First-principles data

When the MgCa₂O₃ (100) surface (No. 71) (9.7 Å thin film) is calculated with r2SCAN meta-GGA, the VBM depth below vacuum is 3.90 eV.
We ran TASK on the (110) surface of MgHgSe2 (I-42d) (4.2 Å film) and found that its VBM depth below vacuum is 6.11 eV.
When a freestanding sheet of Pt₂SnO₆ (No. 12) (N = 2 layers) is calculated with rVV10, the VBM depth below vacuum is 7.26 eV.
We ran rMS-RPBEl on the Zr₂NaAsTe₂ (112̄0) surface (No. 166) (4.0 Å thin film) and found that its VBM depth below vacuum is 3.98 eV.